Simulation summary

When 3R-MoS2 is calculated with PBEsol+DMFT, the highest long-lived on-site d-electron moment in the paramagnetic (PM) phase is 0.069 Bohr magnetons and the maximum short-time (τ = 0) d-shell moment is 1.728 Bohr magnetons.
We ran PBEsol+DMFT on LaNiCuSi (P63mc) and found that its highest long-lived on-site d-electron moment in the paramagnetic (PM) phase is 0.052 Bohr magnetons, its maximum short-time (τ = 0) d-shell moment is 0.972 Bohr magnetons and its quasiparticle mass enhancement is 1.096.
When Zr4PdPt3Ge4 (P-43m) is calculated with PBEsol+DMFT, the highest long-lived on-site d-electron moment in the paramagnetic (PM) phase is 0.019 Bohr magnetons and the maximum short-time (τ = 0) d-shell moment is 0.843 Bohr magnetons.
When Sr2Mn2OTe2F2 (I4/mmm) is calculated with PBEsol+DMFT, the highest long-lived on-site d-electron moment in the paramagnetic (PM) phase is 4.790 Bohr magnetons and the maximum short-time (τ = 0) d-shell moment is 4.812 Bohr magnetons.
We ran PBEsol+DMFT on TaFeNiGa (I-4m2) and found that its highest long-lived on-site d-electron moment in the paramagnetic (PM) phase is 0.868 Bohr magnetons, its maximum short-time (τ = 0) d-shell moment is 1.847 Bohr magnetons and its quasiparticle mass enhancement is 1.981.
When BaRu2GeAs (I4mm) is calculated with PBEsol+DMFT, the highest long-lived on-site d-electron moment in the paramagnetic (PM) phase is 0.071 Bohr magnetons, the maximum short-time (τ = 0) d-shell moment is 1.449 Bohr magnetons and the quasiparticle mass enhancement is 1.128.
We ran PBEsol+DMFT on MgRuO4 (Pnc2) ((001) biaxial strain, ε = +0.8%) and found that its highest long-lived on-site d-electron moment in the paramagnetic (PM) phase is 0.585 Bohr magnetons, its maximum short-time (τ = 0) d-shell moment is 1.785 Bohr magnetons and its quasiparticle mass enhancement is 1.445.
When NiAs-type PdTe ([0001] axis strained uniaxially by -2.25%) is calculated with PBEsol+DMFT, the highest long-lived on-site d-electron moment in the paramagnetic (PM) phase is 0.023 Bohr magnetons, the maximum short-time (τ = 0) d-shell moment is 0.742 Bohr magnetons and the quasiparticle mass enhancement is 1.030.
When Mn3Ga2Al (Cmmm) ([010], [001] shear strain component = +4.5%) is calculated with PBEsol+DMFT, the highest long-lived on-site d-electron moment in the paramagnetic (PM) phase is 2.728 Bohr magnetons and the maximum short-time (τ = 0) d-shell moment is 3.088 Bohr magnetons.
We ran PBEsol+DMFT on La2RuGaSb (P4/mmm) and found that its highest long-lived on-site d-electron moment in the paramagnetic (PM) phase is 0.073 Bohr magnetons, its maximum short-time (τ = 0) d-shell moment is 1.411 Bohr magnetons and its quasiparticle mass enhancement is 1.033.
We ran PBEsol+DMFT on delafossite CuAlO2 (R-3m) and found that its highest long-lived on-site d-electron moment in the paramagnetic (PM) phase is 0.007 Bohr magnetons and its maximum short-time (τ = 0) d-shell moment is 0.365 Bohr magnetons.
When Fe2BiSbO8 (Immm) is calculated with PBEsol+DMFT (remark: not the ground state), the highest long-lived on-site d-electron moment in the paramagnetic (PM) phase is 4.695 Bohr magnetons and the maximum short-time (τ = 0) d-shell moment is 4.725 Bohr magnetons.
We ran PBEsol+DMFT on Co2Pt8ZnCd (I4/mmm) (under 5 GPa pressure) and found that its highest long-lived on-site d-electron moment in the paramagnetic (PM) phase is 1.611 Bohr magnetons, its maximum short-time (τ = 0) d-shell moment is 1.945 Bohr magnetons and its quasiparticle mass enhancement is 2.872.
When Al3NiPt4 (I4/mmm) is calculated with PBEsol+DMFT, the highest long-lived on-site d-electron moment in the paramagnetic (PM) phase is 0.202 Bohr magnetons, the maximum short-time (τ = 0) d-shell moment is 1.012 Bohr magnetons and the quasiparticle mass enhancement is 1.347.
When CoCuCrS4 (P222) is calculated with PBEsol+DMFT, the highest long-lived on-site d-electron moment in the paramagnetic (PM) phase is 1.363 Bohr magnetons and the maximum short-time (τ = 0) d-shell moment is 1.891 Bohr magnetons.
When Mg4Co3PtSb4 (P-43m) is calculated with PBEsol+DMFT, the highest long-lived on-site d-electron moment in the paramagnetic (PM) phase is 0.397 Bohr magnetons, the maximum short-time (τ = 0) d-shell moment is 1.381 Bohr magnetons and the quasiparticle mass enhancement is 1.545.